Computed values

Crystal	Symmetry	System	Functional	Remark	Result
cubic Mo	Im3̄m, #229	cleavage through a sheet of Be on Mo sites in the (100) plane, Be coverage 2.52 atoms nm⁻² or 1 per 4 primitive 1×1 cells of the plane, no net cell charge, cut through a 1.58 Å interlayer gap, Be embedded in the bulk before separation	DFT-r2SCAN	r2SCAN probably overstates the clean faces' magnetism	Bader charge of Be 0.72 e; shortest Be-Mo distance 2.723 Å; expansion normal to the sheet -0.07 Å
beta-Ga₂O₃	-	Mg–Ga complex (Mg_Ga–Gaᵢ), charge +1, spin 1/2, on the Ga site with 6 O at a mean 2.00 Å, about C1 symmetry, nucleus: Mg with 6 O at 2.01 to 2.17 Å, part of the defect, 3.22 Å from the atom with the most spin	PBEsol on HSE06 geometries	this charge is never the stable one; the sign means little, as η is near 1	quadrupole coupling eQVzz/h of ²⁵Mg -2.76 MHz